amorphous HfO<sub>2</sub> surface at a coverage of 6.7 F atoms per nm², surface Hf atom (bonded to 4 O and 2 F, and to F of the adsorbate; 3.2 Å below the adsorbate-free surface's top heavy atom) beside intact adsorbed SiF4, coverage 0.84 per nm²
functional: PBEsol ΔSCF on r2SCAN+rVV10 geometries
remark: its lab check passed, but had no case like this; one small patch, and a learned potential made the glass; the surface is metastable, as it has a lower form; its calibration, in a metal, may not carry over; a bond of the surface opens; less sure for a transition metal in a compound
E<sub>B</sub>(Hf 4f7/2) (adsorbate-free surface E<sub>vac</sub> = 0, calibrated to one experimental line): 22.50 eV